{"compound": "MgCdZnO3", "space_group": "P3m1", "system": "under -1% of biaxial strain in the (0001) plane", "method": "HSE06", "calculated max. energy gap near EF [eV]": 2.703, "calculated E_LUMO − E_HOMO [eV]": 2.703}
{"compound": "HfZr2N3", "space_group": "I4/mmm", "system": "(001) facet, slab thickness = 20.6 Å", "method": "LDA", "vacuum work function [eV]": 2.52}
{"compound": "Si4C", "space_group": "R3m", "system": "(11-20) facet, slab thickness = 5.2 Å", "method": "LDA", "calculated VBM–CBM gap [eV]": 0.00, "experimental value": "Si0.8C0.2 (alloy, amorphous): band gap = 2.0 eV (film, plasma-deposited from SiH4 and C2H4)"}
{"compound": "ordered Ge0.75Si0.25", "space_group": "Imm2", "system": "neutral germanium vacancy (V_Ge) (next to 2 Ge and 2 Si), 32-atom supercell, Ge-rich conditions", "method": "SCAN", "remark": "doubtful: it includes the strain energy of another functional's geometry", "formation energy [eV]": 3.08}
{"compound": "Li4Cu3AgS4", "space_group": "I-42m", "method": "r²SCAN", "volume per atom [Å³/atom]": 15.2}
{"compound": "ordered Mg0.8Zn0.2O", "space_group": "I4/mmm", "system": "(110) facet, slab thickness = 4.2 Å", "method": "PBEsol", "calculated minimum direct band gap [eV]": 2.879}
{"compound": "Pt2TlS3", "space_group": "P-3m1", "method": "LAK", "calculated max. energy gap near EF [eV]": 1.407, "calculated E_LUMO − E_HOMO [eV]": 1.407}
{"compound": "BiSb3Se3Te3", "space_group": "Cm", "system": "sheet, 1 layer", "method": "vdW-DF", "calculated minimum direct band gap [eV]": 1.098}
{"compound": "ordered Cd0.25Mg0.25Zn0.5O", "space_group": "Pm", "method": "PBE", "electron effective mass [mₑ]": 0.18}
{"compound": "AgInSn", "space_group": "P3m1", "system": "(11-20) facet, slab thickness = 5.0 Å", "method": "LDA", "remark": "doubtful: it includes the strain energy of another functional's geometry", "surface formation energy [J m-2]": 0.70}
{"compound": "GeSb2SeTe3", "space_group": "R3m", "system": "freestanding sheet, 2 ML", "method": "r²SCAN+rVV10", "remark": "doubtful: the gap is so narrow that the bands may be crossed or inverted", "calculated minimum direct band gap [eV]": 0.127}
{"compound": "Ru2Rh", "space_group": "Cmcm", "system": "(001) facet, slab thickness = 8.5 Å", "method": "r²SCAN", "vacuum work function [eV]": 5.10}
{"compound": "Hf3WAl2C2", "space_group": "P3m1", "system": "neutral tungsten self-interstitial (W_i), 32 atoms per supercell", "method": "r²SCAN", "maximum displacement of a host atom from its unrelaxed position [angstrom]": 1.827}
{"compound": "ordered Sn0.5Ge0.5O2", "space_group": "I41/a", "system": "(001) facet, slab thickness = 8.2 Å", "method": "HSE06@PBE", "electron affinity [eV]": 6.64}
{"compound": "TiVGe4", "space_group": "F222", "method": "optB88-vdW", "density of states within about 0.2 eV of the Fermi energy [states/eV per atom]": 0.459}
{"compound": "IrCo2NiAl4", "space_group": "P4/mmm", "system": "iron substitutional on nickel (Fe_Ni), site fraction 1/4", "method": "PBEsol", "substitutional energy [eV]": 0.46}
{"compound": "NaLiTaNbO6", "space_group": "R3", "method": "PBE", "volume per atom [Å³/atom]": 11.7}
{"compound": "RuO2", "space_group": "P42/mnm", "system": "(001) surface, 4.6 Å film", "method": "PBE", "vacuum work function [eV]": 4.34, "experimental value": "RuO2 (P42/mnm): work function = 4.8 eV"}
{"compound": "Fe2Ni", "space_group": "P-3m1", "system": "(10-11) facet, slab thickness = 4.0 Å", "method": "PBEsol", "vacuum work function [eV]": 4.85}
{"compound": "ordered GaP0.5As0.5", "space_group": "Pmn21", "system": "(100) facet, slab thickness = 3.9 Å", "method": "r²SCAN", "ionization potential [eV]": 5.67}
{"compound": "Te", "system": "(10-11)-oriented slab, thickness of about 10 Å, with substitution of the outermost Te by S", "method": "r²SCAN", "calculated VBM–CBM gap [eV]": 0.46}
{"compound": "ordered SrHf0.5Zr0.5O3", "space_group": "I4/m", "method": "MACE-MPA-0 (machine-learned potential)", "remark": "without LO-TO splitting", "highest Γ-point phonon frequency [cm-1]": 775}
{"compound": "ZrNCl", "system": "bromine substitutional on chlorine (Br_Cl) in a sheet, site fraction 1/8", "method": "PBE", "remark": "doubtful", "ionization potential [eV]": 6.74}
{"compound": "ordered Ca2Si0.5Ge0.5", "space_group": "P4/mmm", "method": "PBEsol", "volume per atom [Å³/atom]": 30.0}